Computed values

| Formula | Case | Theory | Largest angle subtended at Si by two I atoms [deg] |
|---|---|---|---|
| gaseous SiFI3⁺ | doublet, cation of: fluorotriiodosilane | ωB97X-D3(BJ) | 118 |